First-principles data

zinc-blende AlAs (space group F-43m), Co on Al's site, charge -1, 3 unpaired electrons, no free-carrier scattering, 1e20 defects/cm³ by HSE06 (partly with r²SCAN force constants) + T-matrix and Boltzmann transport (remark: the same calculation in r2SCAN missed its lab check on dopants that give free carriers; the defect's scattering is probably a little low; leaves out scattering by the defect's spin or reorientation) → ⟨τph-def⁻¹⟩ at 0.5 THz (IFC perturbation only) 0.0062 ns⁻¹, ⟨τph-def⁻¹⟩ at 1 THz (IFC perturbation only) 0.11 ns⁻¹, ⟨τph-def⁻¹⟩ at 1.5 THz (IFC perturbation only) 0.60 ns⁻¹, ⟨τph-def⁻¹⟩ at 2 THz (IFC perturbation only) 2.5 ns⁻¹, ⟨τph-def⁻¹⟩ at 3 THz (IFC perturbation only) 13 ns⁻¹, ⟨τph-def⁻¹⟩ at 4 THz (IFC perturbation only) 13 ns⁻¹
3C-SiC (space group F-43m), Cd on Si's site, charge -2, no free-carrier scattering, 1e20 defects/cm³ by PBEsol (partly with r²SCAN force constants) + T-matrix and Boltzmann transport (remark: the same calculation in r2SCAN missed its lab check on dopants that give free carriers; the defect's scattering is probably a little low; from a small supercell, whose images affect the defect strongly) → ⟨τph-def⁻¹⟩ at 2 THz (IFC perturbation only) 0.068 ns⁻¹, ⟨τph-def⁻¹⟩ at 3 THz (IFC perturbation only) 0.36 ns⁻¹, ⟨τph-def⁻¹⟩ at 4 THz (IFC perturbation only) 1.6 ns⁻¹, ⟨τph-def⁻¹⟩ at 6 THz (IFC perturbation only) 35 ns⁻¹, ⟨τph-def⁻¹⟩ at 8 THz (IFC perturbation only) 130 ns⁻¹, ⟨τph-def⁻¹⟩ at 12 THz (IFC perturbation only) 75 ns⁻¹
cassiterite (SnO2), Sn-site C (C_Sn), charge state 0, off-center C resembling a vacancy-interstitial pair, defect density 1e20 cm⁻³ by HSE06 (partly with r²SCAN force constants) + T-matrix and Boltzmann transport (remark: the same calculation in r2SCAN missed its lab check) → ⟨τph-def⁻¹⟩ at 1.5 THz (IFC perturbation only) 9.5 ns⁻¹, ⟨τph-def⁻¹⟩ at 2 THz (IFC perturbation only) 48 ns⁻¹, ⟨τph-def⁻¹⟩ at 3 THz (IFC perturbation only) 180 ns⁻¹, ⟨τph-def⁻¹⟩ at 4 THz (IFC perturbation only) 140 ns⁻¹, ⟨τph-def⁻¹⟩ at 6 THz (IFC perturbation only) 190 ns⁻¹, ⟨τph-def⁻¹⟩ at 8 THz (IFC perturbation only) 130 ns⁻¹
C (space group Fd-3m), substitutional O dopant (O_C), defect conc. 1E20/cm³, zero charge, 2 unpaired e⁻ by r²SCAN + T-matrix and Boltzmann transport (remark: this method missed its lab check; leaves out scattering by the defect's spin or reorientation) → ⟨τph-def⁻¹⟩ at 4 THz (IFC perturbation only) 0.27 ns⁻¹, ⟨τph-def⁻¹⟩ at 6 THz (IFC perturbation only) 1.5 ns⁻¹, ⟨τph-def⁻¹⟩ at 8 THz (IFC perturbation only) 6.0 ns⁻¹, ⟨τph-def⁻¹⟩ at 12 THz (IFC perturbation only) 65 ns⁻¹, ⟨τph-def⁻¹⟩ at 16 THz (IFC perturbation only) 150 ns⁻¹, ⟨τph-def⁻¹⟩ at 24 THz (IFC perturbation only) 100 ns⁻¹
zinc-blende BP (space group F-43m), Al interstitial defect (Al_i), N_defect = 1e20 cm^-3, charge state +3, free-carrier scattering omitted by PBEsol (partly with r²SCAN force constants) + T-matrix and Boltzmann transport (remark: the same calculation in r2SCAN missed its lab check on dopants that give free carriers; from a small supercell, whose images affect the defect strongly) → ⟨τph-def⁻¹⟩ at 1.5 THz (IFC perturbation only) 0.019 ns⁻¹, ⟨τph-def⁻¹⟩ at 2 THz (IFC perturbation only) 0.061 ns⁻¹, ⟨τph-def⁻¹⟩ at 3 THz (IFC perturbation only) 0.34 ns⁻¹, ⟨τph-def⁻¹⟩ at 4 THz (IFC perturbation only) 1.3 ns⁻¹, ⟨τph-def⁻¹⟩ at 6 THz (IFC perturbation only) 14 ns⁻¹, ⟨τph-def⁻¹⟩ at 8 THz (IFC perturbation only) 76 ns⁻¹
α-Al2O3 (space group R-3c), Al-site Nb (Nb_Al), N_defect = 1e20 cm^-3, charge state +2, free-carrier scattering omitted by HSE06 (partly with r²SCAN force constants) + T-matrix and Boltzmann transport (remark: the same calculation in r2SCAN missed its lab check on dopants that give free carriers; the defect's scattering is probably a little low) → ⟨τph-def⁻¹⟩ at 2 THz (IFC perturbation only) 0.53 ns⁻¹, ⟨τph-def⁻¹⟩ at 3 THz (IFC perturbation only) 3.0 ns⁻¹, ⟨τph-def⁻¹⟩ at 4 THz (IFC perturbation only) 12 ns⁻¹, ⟨τph-def⁻¹⟩ at 6 THz (IFC perturbation only) 150 ns⁻¹, ⟨τph-def⁻¹⟩ at 8 THz (IFC perturbation only) 150 ns⁻¹, ⟨τph-def⁻¹⟩ at 12 THz (IFC perturbation only) 170 ns⁻¹
diamond cubic Si (space group Fd-3m), substitutional Co dopant (Co_Si), N_defect = 1e20 cm^-3, charge state +1, free-carrier scattering omitted by HSE06 (partly with r²SCAN force constants) + T-matrix and Boltzmann transport (remark: the same calculation in r2SCAN missed its lab check on dopants that give free carriers; from a small supercell, whose images affect the defect strongly) → ⟨τph-def⁻¹⟩ at 1 THz (IFC perturbation only) 0.079 ns⁻¹, ⟨τph-def⁻¹⟩ at 1.5 THz (IFC perturbation only) 0.39 ns⁻¹, ⟨τph-def⁻¹⟩ at 2 THz (IFC perturbation only) 1.2 ns⁻¹, ⟨τph-def⁻¹⟩ at 3 THz (IFC perturbation only) 12 ns⁻¹, ⟨τph-def⁻¹⟩ at 4 THz (IFC perturbation only) 110 ns⁻¹, ⟨τph-def⁻¹⟩ at 6 THz (IFC perturbation only) 94 ns⁻¹
wurtzite GaN (space group P63mc), Bi on Ga's site, neutral, 1e20 defects/cm³ by r²SCAN + T-matrix and Boltzmann transport (remark: this method missed its lab check) → ⟨τph-def⁻¹⟩ at 1 THz (IFC perturbation only) 0.33 ns⁻¹, ⟨τph-def⁻¹⟩ at 1.5 THz (IFC perturbation only) 2.0 ns⁻¹, ⟨τph-def⁻¹⟩ at 2 THz (IFC perturbation only) 9.5 ns⁻¹, ⟨τph-def⁻¹⟩ at 3 THz (IFC perturbation only) 160 ns⁻¹, ⟨τph-def⁻¹⟩ at 4 THz (IFC perturbation only) 87 ns⁻¹, ⟨τph-def⁻¹⟩ at 6 THz (IFC perturbation only) 35 ns⁻¹
zinc-blende GeSi (space group F-43m), Ge-site Nb (Nb_Ge), ordered model, q = +1, Nb relaxed off-site, without phonon–carrier scattering, n_def = 1×10²⁰ cm⁻³ by HSE06 (partly with r²SCAN force constants) + T-matrix and Boltzmann transport (remark: the same calculation in r2SCAN missed its lab check on dopants that give free carriers; from a small supercell, whose images affect the defect strongly; the real, disordered material conducts heat much less well) → ⟨τph-def⁻¹⟩ at 0.5 THz (IFC perturbation only) 0.032 ns⁻¹, ⟨τph-def⁻¹⟩ at 1 THz (IFC perturbation only) 0.56 ns⁻¹, ⟨τph-def⁻¹⟩ at 1.5 THz (IFC perturbation only) 3.6 ns⁻¹, ⟨τph-def⁻¹⟩ at 2 THz (IFC perturbation only) 19 ns⁻¹, ⟨τph-def⁻¹⟩ at 3 THz (IFC perturbation only) 82 ns⁻¹, ⟨τph-def⁻¹⟩ at 4 THz (IFC perturbation only) 67 ns⁻¹
alpha-Ga2O3 (space group R-3c), Mg on Ga's site, charge -1, no free-carrier scattering, 1e20 defects/cm³ by PBEsol (partly with r²SCAN force constants) + T-matrix and Boltzmann transport (remark: the same calculation in r2SCAN missed its lab check on dopants that give free carriers; the defect's scattering is probably a little low) → ⟨τph-def⁻¹⟩ at 1.5 THz (IFC perturbation only) 0.059 ns⁻¹, ⟨τph-def⁻¹⟩ at 2 THz (IFC perturbation only) 0.24 ns⁻¹, ⟨τph-def⁻¹⟩ at 3 THz (IFC perturbation only) 1.8 ns⁻¹, ⟨τph-def⁻¹⟩ at 4 THz (IFC perturbation only) 9.9 ns⁻¹, ⟨τph-def⁻¹⟩ at 6 THz (IFC perturbation only) 9.9 ns⁻¹, ⟨τph-def⁻¹⟩ at 8 THz (IFC perturbation only) 37 ns⁻¹
B1 MgO, Mg-site Au (Au_Mg), N_defect = 1e20 cm^-3, charge state -1, free-carrier scattering omitted by PBEsol (partly with r²SCAN force constants) + T-matrix and Boltzmann transport (remark: the same calculation in r2SCAN missed its lab check on dopants that give free carriers; the defect's scattering is probably a little low) → ⟨τph-def⁻¹⟩ at 2 THz (IFC perturbation only) 1.3 ns⁻¹, ⟨τph-def⁻¹⟩ at 3 THz (IFC perturbation only) 6.6 ns⁻¹, ⟨τph-def⁻¹⟩ at 4 THz (IFC perturbation only) 130 ns⁻¹, ⟨τph-def⁻¹⟩ at 6 THz (IFC perturbation only) 73 ns⁻¹, ⟨τph-def⁻¹⟩ at 8 THz (IFC perturbation only) 140 ns⁻¹, ⟨τph-def⁻¹⟩ at 12 THz (IFC perturbation only) 190 ns⁻¹
zinc-blende BN, B-site Co (Co_B), 1 × 10^20 defects per cm^3, each with charge -1 and 3 unpaired electrons, no phonon scattering by free carriers by r²SCAN + T-matrix and Boltzmann transport (remark: this method missed its lab check on dopants that give free carriers; the defect's scattering is probably a little low; leaves out scattering by the defect's spin or reorientation) → ⟨τph-def⁻¹⟩ at 3 THz (IFC perturbation only) 0.088 ns⁻¹, ⟨τph-def⁻¹⟩ at 4 THz (IFC perturbation only) 0.29 ns⁻¹, ⟨τph-def⁻¹⟩ at 6 THz (IFC perturbation only) 1.7 ns⁻¹, ⟨τph-def⁻¹⟩ at 8 THz (IFC perturbation only) 7.4 ns⁻¹, ⟨τph-def⁻¹⟩ at 12 THz (IFC perturbation only) 120 ns⁻¹, ⟨τph-def⁻¹⟩ at 16 THz (IFC perturbation only) 130 ns⁻¹
zinc-blende GaP (space group F-43m), O on P's site, charge +1, no free-carrier scattering, 1e20 defects/cm³ by HSE06 (partly with r²SCAN force constants) + T-matrix and Boltzmann transport (remark: the same calculation in r2SCAN missed its lab check on dopants that give free carriers; the defect's scattering is probably a little low) → ⟨τph-def⁻¹⟩ at 0.5 THz (IFC perturbation only) 0.036 ns⁻¹, ⟨τph-def⁻¹⟩ at 1 THz (IFC perturbation only) 0.82 ns⁻¹, ⟨τph-def⁻¹⟩ at 1.5 THz (IFC perturbation only) 9.8 ns⁻¹, ⟨τph-def⁻¹⟩ at 2 THz (IFC perturbation only) 85 ns⁻¹, ⟨τph-def⁻¹⟩ at 3 THz (IFC perturbation only) 39 ns⁻¹
monoclinic ZrO2 (space group P2_1/c), Zr-site C (C_Zr), charge state 0, off-center C resembling a vacancy-interstitial pair, defect density 1e20 cm⁻³ by PBEsol (partly with r²SCAN force constants) + T-matrix and Boltzmann transport (remark: the same calculation in r2SCAN missed its lab check; the host's anharmonic force constants fit less well than usual) → ⟨τph-def⁻¹⟩ at 1.5 THz (IFC perturbation only) 10 ns⁻¹, ⟨τph-def⁻¹⟩ at 2 THz (IFC perturbation only) 40 ns⁻¹, ⟨τph-def⁻¹⟩ at 3 THz (IFC perturbation only) 170 ns⁻¹, ⟨τph-def⁻¹⟩ at 4 THz (IFC perturbation only) 180 ns⁻¹, ⟨τph-def⁻¹⟩ at 6 THz (IFC perturbation only) 200 ns⁻¹, ⟨τph-def⁻¹⟩ at 8 THz (IFC perturbation only) 220 ns⁻¹
zinc-blende InP, In-site Na (Na_In), N_defect = 1e20 cm^-3, charge state -2, free-carrier scattering omitted by HSE06 (partly with r²SCAN force constants) + T-matrix and Boltzmann transport (remark: the same calculation in r2SCAN missed its lab check on dopants that give free carriers; the defect's scattering is probably a little low) → ⟨τph-def⁻¹⟩ at 0.5 THz (IFC perturbation only) 0.15 ns⁻¹, ⟨τph-def⁻¹⟩ at 1 THz (IFC perturbation only) 5.9 ns⁻¹, ⟨τph-def⁻¹⟩ at 1.5 THz (IFC perturbation only) 120 ns⁻¹, ⟨τph-def⁻¹⟩ at 2 THz (IFC perturbation only) 69 ns⁻¹, ⟨τph-def⁻¹⟩ at 3 THz (IFC perturbation only) 50 ns⁻¹
wurtzite BeO (space group P63mc), P on O's site, neutral, 1 unpaired electron, 1e20 defects/cm³ by PBEsol (partly with r²SCAN force constants) + T-matrix and Boltzmann transport (remark: the same calculation in r2SCAN missed its lab check; leaves out scattering by the defect's spin or reorientation; the change in the bonds probably reaches beyond the atoms calculated; from a small supercell, whose images affect the defect strongly; rough, as an atom is too loosely held to be harmonic) → ⟨τph-def⁻¹⟩ at 3 THz (IFC perturbation only) 40 ns⁻¹, ⟨τph-def⁻¹⟩ at 4 THz (IFC perturbation only) 37 ns⁻¹, ⟨τph-def⁻¹⟩ at 6 THz (IFC perturbation only) 57 ns⁻¹, ⟨τph-def⁻¹⟩ at 8 THz (IFC perturbation only) 170 ns⁻¹, ⟨τph-def⁻¹⟩ at 12 THz (IFC perturbation only) 140 ns⁻¹, ⟨τph-def⁻¹⟩ at 16 THz (IFC perturbation only) 130 ns⁻¹
ZnInGaO4 (space group #160), indium-site erbium, ordered structure, neutral charge state, defect concentration 1×10²⁰ cm⁻³ by r²SCAN + T-matrix and Boltzmann transport (remark: this method missed its lab check; the real, disordered material conducts heat much less well) → ⟨τph-def⁻¹⟩ at 0.5 THz (IFC perturbation only) 0.0013 ns⁻¹, ⟨τph-def⁻¹⟩ at 1 THz (IFC perturbation only) 0.018 ns⁻¹, ⟨τph-def⁻¹⟩ at 1.5 THz (IFC perturbation only) 0.084 ns⁻¹, ⟨τph-def⁻¹⟩ at 2 THz (IFC perturbation only) 4.6 ns⁻¹, ⟨τph-def⁻¹⟩ at 3 THz (IFC perturbation only) 13 ns⁻¹, ⟨τph-def⁻¹⟩ at 4 THz (IFC perturbation only) 12 ns⁻¹
cubic In2O3, In-site C (C_In), In site with C2 symmetry, +1 charge state, off-site C resembling an interstitial-vacancy pair, free-carrier scattering neglected, defect concentration 1×10²⁰ cm⁻³ by PBEsol (partly with r²SCAN force constants) + T-matrix and Boltzmann transport (remark: the same calculation in r2SCAN missed its lab check on dopants that give free carriers; the defect's scattering is probably a little low; rough, as an atom is too loosely held to be harmonic) → ⟨τph-def⁻¹⟩ at 0.5 THz (IFC perturbation only) 0.29 ns⁻¹, ⟨τph-def⁻¹⟩ at 1 THz (IFC perturbation only) 5.6 ns⁻¹, ⟨τph-def⁻¹⟩ at 1.5 THz (IFC perturbation only) 73 ns⁻¹, ⟨τph-def⁻¹⟩ at 2 THz (IFC perturbation only) 100 ns⁻¹, ⟨τph-def⁻¹⟩ at 3 THz (IFC perturbation only) 150 ns⁻¹, ⟨τph-def⁻¹⟩ at 4 THz (IFC perturbation only) 130 ns⁻¹
wurtzite AlN (space group P63mc), Sr on Al's site, charge -1, no free-carrier scattering, 1e20 defects/cm³ by PBEsol (partly with r²SCAN force constants) + T-matrix and Boltzmann transport (remark: the same calculation in r2SCAN missed its lab check on dopants that give free carriers; the defect's scattering is probably a little low) → ⟨τph-def⁻¹⟩ at 2 THz (IFC perturbation only) 1.9 ns⁻¹, ⟨τph-def⁻¹⟩ at 3 THz (IFC perturbation only) 18 ns⁻¹, ⟨τph-def⁻¹⟩ at 4 THz (IFC perturbation only) 240 ns⁻¹, ⟨τph-def⁻¹⟩ at 6 THz (IFC perturbation only) 140 ns⁻¹, ⟨τph-def⁻¹⟩ at 8 THz (IFC perturbation only) 110 ns⁻¹, ⟨τph-def⁻¹⟩ at 12 THz (IFC perturbation only) 50 ns⁻¹
B4 ZnO, Zn-site Er (Er_Zn), N_defect = 1e20 cm^-3, charge state +1, free-carrier scattering omitted by PBEsol (partly with r²SCAN force constants) + T-matrix and Boltzmann transport (remark: the same calculation in r2SCAN missed its lab check on dopants that give free carriers; the defect's scattering is probably a little low) → ⟨τph-def⁻¹⟩ at 1.5 THz (IFC perturbation only) 47 ns⁻¹, ⟨τph-def⁻¹⟩ at 2 THz (IFC perturbation only) 46 ns⁻¹, ⟨τph-def⁻¹⟩ at 3 THz (IFC perturbation only) 29 ns⁻¹, ⟨τph-def⁻¹⟩ at 4 THz (IFC perturbation only) 14 ns⁻¹
zinc-blende GaAs (space group F-43m), interstitial Li, charge +1, no free-carrier scattering, 1e20 defects/cm³ by r²SCAN + T-matrix and Boltzmann transport (remark: this method missed its lab check on dopants that give free carriers; the defect's scattering is probably a little low) → ⟨τph-def⁻¹⟩ at 0.5 THz (IFC perturbation only) 0.0022 ns⁻¹, ⟨τph-def⁻¹⟩ at 1 THz (IFC perturbation only) 0.054 ns⁻¹, ⟨τph-def⁻¹⟩ at 1.5 THz (IFC perturbation only) 0.54 ns⁻¹, ⟨τph-def⁻¹⟩ at 2 THz (IFC perturbation only) 7.0 ns⁻¹, ⟨τph-def⁻¹⟩ at 3 THz (IFC perturbation only) 29 ns⁻¹, ⟨τph-def⁻¹⟩ at 4 THz (IFC perturbation only) 4.9 ns⁻¹
B3 AlP, Al-site Sn (Sn_Al), N_defect = 1e20 cm^-3, charge state +1, free-carrier scattering omitted by r²SCAN + T-matrix and Boltzmann transport (remark: this method missed its lab check on dopants that give free carriers; the defect's scattering is probably a little low) → ⟨τph-def⁻¹⟩ at 1 THz (IFC perturbation only) 0.0068 ns⁻¹, ⟨τph-def⁻¹⟩ at 1.5 THz (IFC perturbation only) 0.050 ns⁻¹, ⟨τph-def⁻¹⟩ at 2 THz (IFC perturbation only) 0.20 ns⁻¹, ⟨τph-def⁻¹⟩ at 3 THz (IFC perturbation only) 1.5 ns⁻¹, ⟨τph-def⁻¹⟩ at 4 THz (IFC perturbation only) 9.9 ns⁻¹, ⟨τph-def⁻¹⟩ at 6 THz (IFC perturbation only) 5.0 ns⁻¹
zinc-blende InAs (space group F-43m), In-site Be (Be_In), N_defect = 1e20 cm^-3, charge state -1, free-carrier scattering omitted by r²SCAN + T-matrix and Boltzmann transport (remark: this method missed its lab check on dopants that give free carriers; the defect's scattering is probably a little low; the host's gap nearly or wholly closes in this functional) → ⟨τph-def⁻¹⟩ at 0.5 THz (IFC perturbation only) 0.029 ns⁻¹, ⟨τph-def⁻¹⟩ at 1 THz (IFC perturbation only) 1.0 ns⁻¹, ⟨τph-def⁻¹⟩ at 1.5 THz (IFC perturbation only) 18 ns⁻¹, ⟨τph-def⁻¹⟩ at 2 THz (IFC perturbation only) 45 ns⁻¹